DFT results

Within vdW-DF2, C2H4 on a distorted clean cubic TaN(100) surface (coverage 0.65 per nm², intact) (remark: the thin slab distorts; the surface is metastable, as it has a lower form) is found to have a shortest bond length between an C atom of the adsorbate and an Ta atom of the surface of 2.25 Å.